{"compound": "CdRb2F2I2", "space_group": "I4/mmm", "method": "r2SCAN", "crystallographic density Dx [g/cm^3]": 4.737, "average nearest-neighbor distance [Å]": 2.707, "unit-cell parameter a [Å]": 4.816, "c-axis lattice parameter [Å]": 17.39, "average I-site bond length (first coordination sphere) [Å]": 2.852}
{"compound": "TiNb3Ru", "space_group": "R3m", "method": "r2SCAN", "crystallographic density Dx [g/cm^3]": 8.535, "average nearest-neighbor distance [Å]": 2.710, "unit-cell parameter a [Å]": 4.572, "c-axis lattice parameter [Å]": 13.79, "mean bond length at the Ti site for 4-fold coordination [Å]": 2.723, "mean bond length at the Nb site for 4-fold coordination [Å]": 2.763}
{"compound": "In4P3As", "space_group": "Amm2", "method": "r2SCAN", "crystallographic density Dx [g/cm^3]": 4.928, "average nearest-neighbor distance [Å]": 2.568, "unit-cell parameter a [Å]": 4.213, "lattice constant b [Å]": 8.425, "c-axis lattice parameter [Å]": 11.91, "avg. NN distance at the In site (4 neighbors) [Å]": 2.579}
{"compound": "Zn2RuY3", "space_group": "P4/mmm", "method": "r2SCAN", "crystallographic density Dx [g/cm^3]": 6.378, "average nearest-neighbor distance [Å]": 3.012, "unit-cell parameter a [Å]": 3.500, "c-axis lattice parameter [Å]": 10.59, "avg. NN distance at the Zn site (14 neighbors) [Å]": 3.269}
{"compound": "HgZnPt2Hf2", "space_group": "P-1", "method": "r2SCAN", "crystallographic density Dx [g/cm^3]": 15.66, "average nearest-neighbor distance [Å]": 2.716, "mean bond length at the Zn site for 12-fold coordination [Å]": 2.920, "mean bond length at the Hg site for 12-fold coordination [Å]": 2.969}
{"compound": "Ba2CuAgO8", "space_group": "P1", "method": "HSE06", "crystallographic density Dx [g/cm^3]": 5.191, "average nearest-neighbor distance [Å]": 1.786, "unit-cell parameter a [Å]": 4.755, "lattice constant b [Å]": 6.112, "mean bond length at the Cu site for 4-fold coordination [Å]": 1.842, "mean bond length at the Ag site for 4-fold coordination [Å]": 1.998}
{"compound": "Bi2HgInSb2", "space_group": "Pm", "method": "r2SCAN", "crystallographic density Dx [g/cm^3]": 8.774, "average nearest-neighbor distance [Å]": 3.060, "unit-cell parameter a [Å]": 5.621, "lattice constant b [Å]": 4.362, "c-axis lattice parameter [Å]": 7.540, "∠(a, c) of the conventional cell [deg]": 90.92}
{"compound": "Ta3ZrY4As4", "space_group": "C2/m", "method": "r2SCAN", "crystallographic density Dx [g/cm^3]": 8.555, "average nearest-neighbor distance [Å]": 2.843, "unit-cell parameter a [Å]": 5.682, "lattice constant b [Å]": 15.51, "c-axis lattice parameter [Å]": 5.680, "∠(a, c) of the conventional cell [deg]": 91.38}
{"compound": "GaAl3N3P", "space_group": "Cm", "method": "r2SCAN", "crystallographic density Dx [g/cm^3]": 3.630, "average nearest-neighbor distance [Å]": 1.967, "unit-cell parameter a [Å]": 12.14, "lattice constant b [Å]": 3.308, "c-axis lattice parameter [Å]": 5.710, "∠(a, c) of the conventional cell [deg]": 116.8}
{"compound": "InGa2Ge", "space_group": "P4/mmm", "method": "r2SCAN", "crystallographic density Dx [g/cm^3]": 6.698, "average nearest-neighbor distance [Å]": 3.014, "unit-cell parameter a [Å]": 4.486, "c-axis lattice parameter [Å]": 4.027, "avg. NN distance at the Ge site (14 neighbors) [Å]": 3.204}
{"compound": "Ag3AsO4", "space_group": "P-43n", "system": "+1% equibiaxial strain in (001)", "method": "r2SCAN", "crystallographic density Dx [g/cm^3]": 6.592, "average nearest-neighbor distance [Å]": 1.952, "largest Ag–ligand distance in the first coordination shell [Å]": 2.395, "strain along the (001) plane normal [%]": -1.282, "lab value": "unstrained Ag3AsO4 (P-43n): density = 6.657 g/cm³"}
{"compound": "Zn2CdMg2Se5", "space_group": "I-4m2", "method": "r2SCAN", "crystallographic density Dx [g/cm^3]": 4.508, "average nearest-neighbor distance [Å]": 2.526, "unit-cell parameter a [Å]": 4.141, "c-axis lattice parameter [Å]": 29.50, "avg. NN distance at the Se site (4 neighbors) [Å]": 2.544}